Computed values

M'-type yttrium orthotantalate, Na at the Ta position, 12.5% Na; r2SCAN; net spin moment of the cell: 4 μB; largest spin moment on one atom: 0.814 μB
As₂BaLi₂ (space group I4/mmm), neutral Li vacancy, 45-atom cell, from the pure elements; MACE-MPA-0 (machine-learned potential); formation energy: 1.48 eV